{"formula": "the first transition state in the aqueous oxidation of the Zn-Te bond of Zn(OH)(H2O)2-TeH (a cluster model of ZnTe) by H2O2", "case": "3 further explicit waters, etchant at 1 mol/L, multistep oxidation; at this point: Zn-O forms and H transfer", "xc": "B3LYP-D4/C-PCM", "Zn–Te(leaving group) distance [Å]": 2.606, "unsigned wavenumber of the imaginary mode [cm-1]": 104, "incipient Zn–O bond length [Å]": 2.495, "angle between the incoming and leaving groups at the reaction center [deg]": 97}